| compound | space group | method | result | lab value |
|---|---|---|---|---|
| BaRuO3 | P63/mmc | r²SCAN | mass density 6.57 g/cm3; decomposition energy (negative if stable) 31 meV atom⁻¹; cohesive energy E_c 5.39 eV atom⁻¹ | - |
| Nb2Ni5Pd | #11 | r²SCAN | mass density 9.60 g/cm3; decomposition energy (negative if stable) 39 meV atom⁻¹; cohesive energy E_c 5.30 eV atom⁻¹; D(E_F) 0.62 per eV per atom | - |
| MgWN2 | #160 | r²SCAN | mass density 10.02 g/cm3; decomposition energy (negative if stable) 39 meV atom⁻¹; cohesive energy E_c 5.85 eV atom⁻¹ | - |
| stannite-type Cu2ZnGeS4 | - | r²SCAN | mass density 4.41 g/cm3; decomposition energy (negative if stable) -1 meV atom⁻¹; cohesive energy E_c 3.68 eV atom⁻¹ | density 4.354 g/cm³ (stannite, 300 K, X-ray) |
| Ca2Zr3Ge4 | #14 | GGA-PBEsol | mass density 5.68 g/cm3; decomposition energy (negative if stable) 60 meV atom⁻¹; D(E_F) 0.80 per eV per atom | - |
| LiCaAlP2 | #10 | r²SCAN | mass density 2.34 g/cm3; decomposition energy (negative if stable) -29 meV atom⁻¹; cohesive energy E_c 3.90 eV atom⁻¹ | - |
| Sc2BO2 | #166 | r²SCAN | mass density 4.04 g/cm3; decomposition energy (negative if stable) 87 meV atom⁻¹; cohesive energy E_c 6.74 eV atom⁻¹; D(E_F) 0.17 per eV per atom | - |
| HfTiHSe | #129 | r2SCAN+rVV10 | mass density 8.27 g/cm3; cohesive energy E_c 5.01 eV atom⁻¹; D(E_F) 0.206 per eV per atom | - |
| Sc4Hf3O12 | #2 | r²SCAN | mass density 6.83 g/cm3; decomposition energy (negative if stable) 15 meV atom⁻¹; cohesive energy E_c 7.46 eV atom⁻¹ | - |
| Mg3CdO4 | #139 | r²SCAN | mass density 4.97 g/cm3; decomposition energy (negative if stable) 105 meV atom⁻¹; cohesive energy E_c 4.64 eV atom⁻¹ | - |
| RbNi6In3Sb2 | #164 | r2SCAN+rVV10 | mass density 7.60 g/cm3; decomposition energy (negative if stable) 88 meV atom⁻¹; cohesive energy E_c 3.83 eV atom⁻¹; D(E_F) 0.71 per eV per atom | - |
| Ca2AuAs | #11 | r²SCAN | mass density 5.92 g/cm3; decomposition energy (negative if stable) 5 meV atom⁻¹; cohesive energy E_c 3.76 eV atom⁻¹ | - |